DFT results

monoclinic As1 La4 Sb1 Se2 [#10] / r2SCAN+rVV10 / elastic constant C$_{11}$: 116 GPa / elastic constant C$_{12}$: 35.9 GPa / elastic constant C$_{13}$: 52.4 GPa / elastic constant C$_{22}$: 119 GPa / elastic constant C$_{23}$: 53.5 GPa / elastic constant C$_{33}$: 102 GPa
orthorhombic Bi2 Cs2 Lu1 Na1 [#72] / r2SCAN+rVV10 / electron DOS effective mass: 0.23 m₀ / N$_{C}$ (300 K): 2.8e+18 per cm³ / energy difference between the first and second conduction bands: 0.16 eV / hole effective mass: 1.1 m₀ / valence-band density-of-states effective mass: 2.1 m₀ / hole effective density of states (Nv) at 300 K: 7.6e+19 per cm³